Calculated properties

As4Pa3 (space group I-43d, no. 220), point defect Sb_As, 1 in 16
functional: r2SCAN+D3(BJ)
electronic density of states near the Fermi level (within about 0.4 eV): 1.643 states/eV per atom

AlGaHf (space group P4/nmm, no. 129)
functional: PBEsol
average volume per atom: 17 Å^3/atom